DFT results

At the r2SCAN+rVV10 level, benzene chromium tricarbonyl (P21/m) shows an average electron effective mass of 3.10 m_e.
At the DFT (r2SCAN) level, Ca2InAlO5 (Cmc21) shows an average electron effective mass of 0.39 m_e.